Relaxed structures from a DFT study of the solute Pb on the (111) surface of Cu (Fm-3m); unreconstructed, with the B step (close-packed, with a triangular microfacet), on the vicinal (332) surface with terraces 11.7 Å wide, one Pb per 7.6 Å of step

They can include metastable forms, forms that only their symmetry keeps from distorting, and reference structures, such as a clean host or a free molecule. Many lattices were held, and may come from another functional.

A slab (80 Cu and 1 Pb atoms), relaxed in PBEsol with the first 39 atoms held:
81
Lattice="7.5721 0 0 0 11.8387 0 0 0 23.9" pbc="T T F"
Cu 1.262 7.534 5.503
Cu 3.786 7.534 5.503
Cu 6.31 7.534 5.503
Cu 0 9.686 5.884
Cu 2.524 9.686 5.884
Cu 5.048 9.686 5.884
Cu 1.262 0 6.264
Cu 3.786 0 6.264
Cu 6.31 0 6.264
Cu 0 2.152 6.645
Cu 2.524 2.152 6.645
Cu 5.048 2.152 6.645
Cu 1.262 4.305 7.025
Cu 3.786 4.305 7.025
Cu 6.31 4.305 7.025
Cu 0 6.457 7.406
Cu 2.524 6.457 7.406
Cu 5.048 6.457 7.406
Cu 1.262 8.61 7.786
Cu 3.786 8.61 7.786
Cu 6.31 8.61 7.786
Cu 0 10.762 8.167
Cu 2.524 10.762 8.167
Cu 5.048 10.762 8.167
Cu 1.262 1.076 8.547
Cu 3.786 1.076 8.547
Cu 6.31 1.076 8.547
Cu 0 3.229 8.928
Cu 2.524 3.229 8.928
Cu 5.048 3.229 8.928
Cu 1.262 5.381 9.308
Cu 3.786 5.381 9.308
Cu 6.31 5.381 9.308
Cu 0 7.534 9.689
Cu 2.524 7.534 9.689
Cu 5.048 7.534 9.689
Cu 1.262 9.686 10.069
Cu 3.786 9.686 10.069
Cu 6.31 9.686 10.069
Cu 0 -0.001 10.434
Cu 2.521 11.834 10.437
Cu 5.051 11.834 10.437
Cu 1.262 2.15 10.805
Cu 3.786 2.151 10.805
Cu 6.31 2.15 10.805
Cu 0 4.307 11.181
Cu 2.524 4.307 11.181
Cu 5.048 4.307 11.181
Cu 1.262 6.453 11.578
Cu 3.786 6.452 11.577
Cu 6.31 6.453 11.578
Cu 0 8.607 11.977
Cu 2.519 8.602 11.962
Cu 5.053 8.602 11.962
Cu 1.248 10.747 12.338
Cu 6.324 10.747 12.338
Cu 3.786 10.758 12.32
Cu 0 1.067 12.692
Cu 2.524 1.077 12.688
Cu 5.048 1.077 12.688
Cu 1.263 3.239 13.047
Cu 3.786 3.242 13.046
Cu 6.309 3.239 13.047
Cu 0 5.419 13.482
Cu 2.529 5.42 13.481
Cu 5.043 5.42 13.481
Cu 1.286 7.511 13.857
Cu 3.786 7.545 13.857
Cu 6.286 7.511 13.857
Cu 2.561 9.704 14.217
Cu 5.011 9.704 14.217
Cu 3.786 0.023 14.575
Cu 1.287 0.055 14.59
Cu 6.285 0.055 14.59
Cu 0 2.157 14.942
Cu 2.53 2.159 14.941
Cu 5.042 2.159 14.941
Pb 0 9.561 15.076
Cu 1.264 4.262 15.242
Cu 3.786 4.267 15.246
Cu 6.308 4.262 15.242

A slab (80 Cu and 1 Pb atoms), relaxed in PBEsol with the first 39 atoms held:
81
Lattice="7.5721 0 0 0 11.8387 0 0 0 23.9" pbc="T T F"
Cu 1.262 7.534 5.503
Cu 3.786 7.534 5.503
Cu 6.31 7.534 5.503
Cu 0 9.686 5.884
Cu 2.524 9.686 5.884
Cu 5.048 9.686 5.884
Cu 1.262 0 6.264
Cu 3.786 0 6.264
Cu 6.31 0 6.264
Cu 0 2.152 6.645
Cu 2.524 2.152 6.645
Cu 5.048 2.152 6.645
Cu 1.262 4.305 7.025
Cu 3.786 4.305 7.025
Cu 6.31 4.305 7.025
Cu 0 6.457 7.406
Cu 2.524 6.457 7.406
Cu 5.048 6.457 7.406
Cu 1.262 8.61 7.786
Cu 3.786 8.61 7.786
Cu 6.31 8.61 7.786
Cu 0 10.762 8.167
Cu 2.524 10.762 8.167
Cu 5.048 10.762 8.167
Cu 1.262 1.076 8.547
Cu 3.786 1.076 8.547
Cu 6.31 1.076 8.547
Cu 0 3.229 8.928
Cu 2.524 3.229 8.928
Cu 5.048 3.229 8.928
Cu 1.262 5.381 9.308
Cu 3.786 5.381 9.308
Cu 6.31 5.381 9.308
Cu 0 7.534 9.689
Cu 2.524 7.534 9.689
Cu 5.048 7.534 9.689
Cu 1.262 9.686 10.069
Cu 3.786 9.686 10.069
Cu 6.31 9.686 10.069
Cu 0 0.004 10.436
Cu 2.521 0.004 10.43
Cu 5.051 0.004 10.43
Cu 1.261 2.163 10.822
Cu 3.786 2.16 10.815
Cu 6.311 2.163 10.822
Cu 0 4.316 11.241
Cu 2.52 4.317 11.215
Cu 5.052 4.317 11.215
Cu 1.268 6.457 11.597
Cu 3.786 6.453 11.6
Cu 6.304 6.457 11.597
Cu 0 8.615 11.931
Cu 2.538 8.622 11.93
Cu 5.034 8.622 11.93
Cu 1.264 10.755 12.319
Cu 3.786 10.769 12.303
Cu 6.308 10.755 12.319
Cu 0 1.068 12.702
Cu 2.525 1.062 12.691
Cu 5.047 1.062 12.691
Cu 1.277 3.211 13.11
Cu 3.786 3.225 13.078
Cu 6.296 3.211 13.11
Cu 2.574 5.423 13.557
Cu 4.998 5.423 13.557
Cu 3.786 7.604 13.849
Cu 1.339 7.747 13.836
Cu 6.233 7.747 13.836
Pb 0 5.601 14.106
Cu 0 9.755 14.221
Cu 2.547 9.757 14.225
Cu 5.025 9.757 14.225
Cu 1.266 11.815 14.588
Cu 3.786 11.807 14.586
Cu 6.306 11.815 14.588
Cu 0 2.027 14.985
Cu 2.554 2.015 14.97
Cu 5.018 2.015 14.97
Cu 3.786 4.127 15.307
Cu 1.357 3.957 15.522
Cu 6.215 3.957 15.522

A slab (80 Cu and 1 Pb atoms), relaxed in PBEsol with the first 39 atoms held:
81
Lattice="7.5721 0 0 0 11.8387 0 0 0 23.9" pbc="T T F"
Cu 1.262 7.534 5.503
Cu 3.786 7.534 5.503
Cu 6.31 7.534 5.503
Cu 0 9.686 5.884
Cu 2.524 9.686 5.884
Cu 5.048 9.686 5.884
Cu 1.262 0 6.264
Cu 3.786 0 6.264
Cu 6.31 0 6.264
Cu 0 2.152 6.645
Cu 2.524 2.152 6.645
Cu 5.048 2.152 6.645
Cu 1.262 4.305 7.025
Cu 3.786 4.305 7.025
Cu 6.31 4.305 7.025
Cu 0 6.457 7.406
Cu 2.524 6.457 7.406
Cu 5.048 6.457 7.406
Cu 1.262 8.61 7.786
Cu 3.786 8.61 7.786
Cu 6.31 8.61 7.786
Cu 0 10.762 8.167
Cu 2.524 10.762 8.167
Cu 5.048 10.762 8.167
Cu 1.262 1.076 8.547
Cu 3.786 1.076 8.547
Cu 6.31 1.076 8.547
Cu 0 3.229 8.928
Cu 2.524 3.229 8.928
Cu 5.048 3.229 8.928
Cu 1.262 5.381 9.308
Cu 3.786 5.381 9.308
Cu 6.31 5.381 9.308
Cu 0 7.534 9.689
Cu 2.524 7.534 9.689
Cu 5.048 7.534 9.689
Cu 1.262 9.686 10.069
Cu 3.786 9.686 10.069
Cu 6.31 9.686 10.069
Cu 0.001 0 10.437
Cu 2.523 0 10.437
Cu 5.048 11.836 10.438
Cu 1.262 2.159 10.816
Cu 3.785 2.155 10.81
Cu 6.311 2.155 10.81
Cu 0.001 4.314 11.188
Cu 2.523 4.314 11.188
Cu 5.048 4.315 11.185
Cu 1.262 6.451 11.578
Cu 3.785 6.452 11.579
Cu 6.311 6.452 11.579
Cu 0.002 8.592 11.96
Cu 2.522 8.592 11.96
Cu 5.048 8.59 11.959
Cu 3.786 10.748 12.324
Cu 6.31 10.748 12.324
Cu 1.262 10.752 12.327
Cu 0.001 1.076 12.696
Cu 2.523 1.076 12.696
Cu 5.048 1.07 12.693
Cu 3.782 3.244 13.053
Cu 6.314 3.244 13.053
Cu 1.262 3.266 13.084
Cu 2.527 5.439 13.497
Cu 5.048 5.443 13.488
Cu 7.569 5.439 13.497
Cu 1.262 7.558 13.874
Cu 3.785 7.559 13.872
Cu 6.311 7.559 13.872
Cu 0.001 9.693 14.222
Cu 2.523 9.693 14.222
Cu 5.048 9.69 14.223
Cu 1.262 11.827 14.581
Cu 3.787 11.818 14.577
Cu 6.309 11.818 14.577
Cu 2.532 2.107 14.941
Cu 5.048 2.102 14.936
Cu 7.564 2.107 14.941
Cu 3.833 4.23 15.246
Cu 6.263 4.23 15.246
Pb 1.262 4.476 15.853

A slab (81 Cu and 1 Pb atoms), relaxed in PBEsol with the first 39 atoms held:
82
Lattice="7.5721 0 0 0 11.8387 0 0 0 23.9" pbc="T T F"
Cu 1.262 7.534 5.503
Cu 3.786 7.534 5.503
Cu 6.31 7.534 5.503
Cu 0 9.686 5.884
Cu 2.524 9.686 5.884
Cu 5.048 9.686 5.884
Cu 1.262 0 6.264
Cu 3.786 0 6.264
Cu 6.31 0 6.264
Cu 0 2.152 6.645
Cu 2.524 2.152 6.645
Cu 5.048 2.152 6.645
Cu 1.262 4.305 7.025
Cu 3.786 4.305 7.025
Cu 6.31 4.305 7.025
Cu 0 6.457 7.406
Cu 2.524 6.457 7.406
Cu 5.048 6.457 7.406
Cu 1.262 8.61 7.786
Cu 3.786 8.61 7.786
Cu 6.31 8.61 7.786
Cu 0 10.762 8.167
Cu 2.524 10.762 8.167
Cu 5.048 10.762 8.167
Cu 1.262 1.076 8.547
Cu 3.786 1.076 8.547
Cu 6.31 1.076 8.547
Cu 0 3.229 8.928
Cu 2.524 3.229 8.928
Cu 5.048 3.229 8.928
Cu 1.262 5.381 9.308
Cu 3.786 5.381 9.308
Cu 6.31 5.381 9.308
Cu 0 7.534 9.689
Cu 2.524 7.534 9.689
Cu 5.048 7.534 9.689
Cu 1.262 9.686 10.069
Cu 3.786 9.686 10.069
Cu 6.31 9.686 10.069
Cu 0.001 11.837 10.443
Cu 2.524 11.837 10.441
Cu 5.047 11.837 10.443
Cu 1.261 2.153 10.808
Cu 3.787 2.153 10.808
Cu 6.31 2.157 10.814
Cu 0.001 4.317 11.198
Cu 2.524 4.307 11.181
Cu 5.047 4.317 11.198
Cu 1.257 6.458 11.575
Cu 3.791 6.458 11.575
Cu 6.31 6.453 11.601
Cu 2.524 8.598 11.944
Cu 5.054 8.601 11.958
Cu 7.566 8.601 11.958
Cu 1.265 10.742 12.337
Cu 3.783 10.742 12.337
Cu 6.31 10.752 12.332
Cu 2.524 1.066 12.699
Cu 5.05 1.07 12.698
Cu 7.57 1.07 12.698
Cu 1.261 3.235 13.061
Cu 3.787 3.235 13.061
Cu 6.31 3.253 13.068
Cu 2.524 5.412 13.445
Cu 0.005 5.444 13.531
Cu 5.043 5.444 13.531
Cu 1.24 7.592 13.859
Cu 3.808 7.592 13.859
Cu 6.31 7.574 13.891
Cu 5.053 9.71 14.236
Cu 7.567 9.71 14.236
Cu 2.524 9.693 14.255
Cu 1.261 11.833 14.59
Cu 3.787 11.833 14.59
Cu 6.31 11.835 14.594
Cu 0 2.124 14.944
Cu 2.524 2.117 14.946
Cu 5.048 2.124 14.944
Cu 1.261 4.228 15.294
Cu 3.787 4.228 15.294
Cu 6.31 4.236 15.274
Pb 2.524 6.58 16.03

A slab (81 Cu and 1 Pb atoms), relaxed in PBEsol with the first 39 atoms held:
82
Lattice="7.5721 0 0 0 11.8387 0 0 0 23.9" pbc="T T F"
Cu 1.262 7.534 5.503
Cu 3.786 7.534 5.503
Cu 6.31 7.534 5.503
Cu 0 9.686 5.884
Cu 2.524 9.686 5.884
Cu 5.048 9.686 5.884
Cu 1.262 0 6.264
Cu 3.786 0 6.264
Cu 6.31 0 6.264
Cu 0 2.152 6.645
Cu 2.524 2.152 6.645
Cu 5.048 2.152 6.645
Cu 1.262 4.305 7.025
Cu 3.786 4.305 7.025
Cu 6.31 4.305 7.025
Cu 0 6.457 7.406
Cu 2.524 6.457 7.406
Cu 5.048 6.457 7.406
Cu 1.262 8.61 7.786
Cu 3.786 8.61 7.786
Cu 6.31 8.61 7.786
Cu 0 10.762 8.167
Cu 2.524 10.762 8.167
Cu 5.048 10.762 8.167
Cu 1.262 1.076 8.547
Cu 3.786 1.076 8.547
Cu 6.31 1.076 8.547
Cu 0 3.229 8.928
Cu 2.524 3.229 8.928
Cu 5.048 3.229 8.928
Cu 1.262 5.381 9.308
Cu 3.786 5.381 9.308
Cu 6.31 5.381 9.308
Cu 0 7.534 9.689
Cu 2.524 7.534 9.689
Cu 5.048 7.534 9.689
Cu 1.262 9.686 10.069
Cu 3.786 9.686 10.069
Cu 6.31 9.686 10.069
Cu 2.528 0.006 10.43
Cu 5.048 0.01 10.43
Cu 7.568 0.006 10.43
Cu 1.262 2.159 10.807
Cu 3.791 2.159 10.812
Cu 6.305 2.159 10.812
Cu 0 4.316 11.189
Cu 2.524 4.316 11.189
Cu 5.048 4.315 11.192
Cu 1.262 6.456 11.598
Cu 3.786 6.454 11.59
Cu 6.31 6.454 11.59
Cu 0 8.591 11.955
Cu 2.524 8.591 11.955
Cu 5.048 8.599 11.971
Cu 1.262 10.76 12.297
Cu 3.794 10.763 12.314
Cu 6.302 10.763 12.314
Cu 2.527 1.077 12.691
Cu 5.048 1.068 12.719
Cu 7.569 1.077 12.691
Cu 1.262 3.242 13.057
Cu 3.787 3.246 13.058
Cu 6.309 3.246 13.058
Cu 0.002 5.445 13.512
Cu 2.522 5.445 13.512
Cu 5.048 5.441 13.511
Cu 1.262 7.575 13.933
Cu 3.789 7.557 13.889
Cu 6.307 7.557 13.889
Cu 2.568 9.695 14.184
Cu 5.048 9.7 14.236
Cu 7.528 9.695 14.184
Cu 1.262 0.027 14.584
Cu 3.781 11.828 14.623
Cu 6.315 11.828 14.623
Cu 2.527 2.132 14.95
Cu 7.569 2.132 14.95
Cu 5.048 2.126 14.955
Cu 1.262 4.244 15.253
Cu 3.788 4.244 15.253
Cu 6.308 4.244 15.253
Pb 1.262 9.934 16.464

A slab (81 Cu and 1 Pb atoms), relaxed in PBEsol with the first 39 atoms held:
82
Lattice="7.5721 0 0 0 11.8387 0 0 0 23.9" pbc="T T F"
Cu 1.262 7.534 5.503
Cu 3.786 7.534 5.503
Cu 6.31 7.534 5.503
Cu 0 9.686 5.884
Cu 2.524 9.686 5.884
Cu 5.048 9.686 5.884
Cu 1.262 0 6.264
Cu 3.786 0 6.264
Cu 6.31 0 6.264
Cu 0 2.152 6.645
Cu 2.524 2.152 6.645
Cu 5.048 2.152 6.645
Cu 1.262 4.305 7.025
Cu 3.786 4.305 7.025
Cu 6.31 4.305 7.025
Cu 0 6.457 7.406
Cu 2.524 6.457 7.406
Cu 5.048 6.457 7.406
Cu 1.262 8.61 7.786
Cu 3.786 8.61 7.786
Cu 6.31 8.61 7.786
Cu 0 10.762 8.167
Cu 2.524 10.762 8.167
Cu 5.048 10.762 8.167
Cu 1.262 1.076 8.547
Cu 3.786 1.076 8.547
Cu 6.31 1.076 8.547
Cu 0 3.229 8.928
Cu 2.524 3.229 8.928
Cu 5.048 3.229 8.928
Cu 1.262 5.381 9.308
Cu 3.786 5.381 9.308
Cu 6.31 5.381 9.308
Cu 0 7.534 9.689
Cu 2.524 7.534 9.689
Cu 5.048 7.534 9.689
Cu 1.262 9.686 10.069
Cu 3.786 9.686 10.069
Cu 6.31 9.686 10.069
Cu 0 0.003 10.424
Cu 2.526 0 10.436
Cu 5.046 0 10.436
Cu 1.265 2.158 10.807
Cu 3.786 2.165 10.798
Cu 6.307 2.158 10.807
Cu 0 4.316 11.19
Cu 2.524 4.317 11.191
Cu 5.048 4.317 11.191
Cu 1.263 6.452 11.59
Cu 3.786 6.458 11.586
Cu 6.31 6.452 11.59
Cu 0 8.589 11.95
Cu 2.522 8.601 11.974
Cu 5.05 8.601 11.974
Cu 3.786 10.749 12.348
Cu 1.262 10.758 12.313
Cu 6.31 10.758 12.313
Cu 0 1.074 12.682
Cu 2.534 1.081 12.684
Cu 5.038 1.081 12.684
Cu 1.26 3.236 13.06
Cu 3.786 3.248 13.058
Cu 6.312 3.236 13.06
Cu 0 5.432 13.51
Cu 2.525 5.44 13.509
Cu 5.048 5.44 13.509
Cu 1.263 7.551 13.886
Cu 3.786 7.569 13.879
Cu 6.309 7.551 13.886
Cu 0 9.664 14.187
Cu 2.514 9.699 14.265
Cu 5.058 9.699 14.265
Cu 1.302 0.021 14.565
Cu 3.786 -0.001 14.607
Cu 6.27 0.021 14.565
Cu 0 2.105 14.984
Cu 2.53 2.133 14.953
Cu 5.042 2.133 14.953
Cu 1.261 4.235 15.252
Cu 3.786 4.247 15.255
Cu 6.311 4.235 15.252
Pb 0 10.749 16.602
